Ge₃Si₅ (space group P4̄3m, #215) (under 1.5 GPa) was studied in r²SCAN (remark: without LO-TO splitting), where its highest-frequency Γ mode without LO–TO splitting equals 483 1/cm.
Co₅Ge₆RuZr (space group Cmm2, #35) was studied in MACE-MPA-0 (machine-learned potential) (remark: without LO-TO splitting), where its highest-frequency Γ mode without LO–TO splitting equals 315 1/cm.